DFT results

## K<sub>6</sub>TaNbS<sub>16</sub> [C2]
MACE-MPA-0 (machine-learned potential) results
formation energy: -0.8 eV/atom

## GeSe [P6<sub>3</sub>/mmc]
r2SCAN+rVV10 results
remark: doubtful: it includes the strain energy of another functional's geometry
formation energy: -0.1 eV/atom
measured: GeSe (Pnma): formation enthalpy = -50.3 kJ/mol (298.15 K)

## Sb<sub>3</sub>Ga<sub>2</sub>P<sub>4</sub>As [R3m]
DFT-PBE results
formation energy: 0.1 eV/atom

## CuFeW<sub>2</sub>O<sub>8</sub> [C2/c]
PBE+U results
formation energy: -1.9 eV/atom

## La<sub>2</sub>PtCdGe<sub>2</sub> [P-6m2]
DFT-PBEsol results
formation energy: -0.8 eV/atom

## Na2HfMoO6 [R3]
SCAN results
remark: doubtful: it includes the strain energy of another functional's geometry
formation energy: -2.7 eV/atom

## SnPtTe<sub>4</sub> [P2/m]
PBE+D3(BJ) results
formation energy: -0.3 eV/atom

## wurtzite SiC, wurtzite-type initial configuration
PBE+D3 results
remark: doubtful: it includes the strain energy of another functional's geometry
formation energy: -0.4 eV/atom
measured: SiC (phase not stated): formation enthalpy = -65.3 kJ/mol (298 K)